Within PBE, ordered Ge₁.₅Sn₁.₅P₃N [P6̄] (remark: doubtful: the cell and its end members may not have kept one structure) is found to have an energy of mixing from Ge3Sn3N8 and Ge3Sn3P8 in the P-6 structure of -30.70 meV/atom.
Within PBEsol, a Ga_Mo× center in MAX-phase Mo₂GaC (32-atom cell) is found to have a density of states within about 0.4 eV of the Fermi level of 0.576 states/eV per atom.
The (110) surface plane of chalcopyrite CuBS₂ (7.1 Å film) was studied in PBE, where its electron affinity equals 3.89 eV.
ordered W₀.₅Mo₀.₅Se₂ [P6̄m2] was studied in r²SCAN+D3(BJ), where its bulk modulus equals 53 GPa.
TiWO₄ [Pc] was studied in MACE-MPA-0 (machine-learned potential), where its shear modulus (Hill average) equals 52.19 GPa, its Young's modulus (Hill average) equals 138.5 GPa, its highest zone-centre vibration of the computed cell equals 601.1 cm⁻¹, its Poisson's ratio (Hill average) equals 0.327, its longitudinal speed of sound in a polycrystal equals 5.177 km/s and its transverse speed of sound in a polycrystal equals 2.624 km/s.
Within WC, Fe₂PtNi [Pmmm] is found to have a net magnetic moment of 1.67 μB per atom.
Within PBE, the (110) surface plane of D03 Fe₃Si (4.0 Å film) is found to have a density of states within about 0.2 eV of the Fermi level of 1.089 states/eV per atom, a spin polarisation near the Fermi level of -57.27 % and a largest spin moment on one atom of 2.674 μB.
Within PET-MAD-S 1.6 (machine-learned potential), a Bi_Hf center (site 2 of 4) in Hf₄TiC₂N₃ [Cm] (1 in 12) is found to have a substitution energy of 7.69 eV.
Within MS2, a V_Se× center (site 6 of 7) in ordered GaSe₀.₈₇₅S₀.₁₂₅ [P1] (32-atom cell) (remark: doubtful) is found to have a computed widest gap near the Fermi level of 0.352 eV.
ordered Sn₀.₂₅Ge₀.₇₅S₀.₅Te₀.₅ [Pm] was studied in PBE, where its bulk modulus equals 22 GPa.
The (100) surface plane of TiSiO₄ [Cmmm] (6.2 Å film) was studied in PBE, where its ionization potential equals 7.77 eV.
Within SevenNet-l3i5 (machine-learned potential), the (100) surface plane of PdNiSi₂ [Pmn2₁] (11.9 Å film) is found to have a surface energy of 1.44 J/m².